Computed values

According to r²SCAN on r²SCAN+rVV10 geometries, a surface Hf atom (bonded to 5 O and F, and to F of the adsorbate; 3.2 Å below the adsorbate-free surface's top heavy atom) beside reacted HF (split into F (on Hf) and H (on O)) on amorphous HfO2 with 6.7 F per nm² (coverage 0.84 per nm²) (remark: one small patch, and a learned potential made the glass; the surface is metastable, as it has a lower form; other products may be lower) has a Bader atomic charge q(Hf) in the electronic ground state of 2.70 e and a net Bader charge of the core-ionized hafnium atom, core-hole charge included of 2.87 e.